Calculated properties

- hexagonal MnFeP [P-62m, hexagonal]: DFT (r2SCAN) E$_{f}$ -0.54 eV atom⁻¹
- hexagonal stannous bromide (SnBr$_{2}$) [P6$_{3}$/m, hexagonal]: r2SCAN+rVV10 E$_{f}$ -0.83 eV atom⁻¹ [measured: SnBr2 (Pnma): formation enthalpy = -63.6 kcal/mol, or -0.919 eV/atom (single crystal, 298 K)]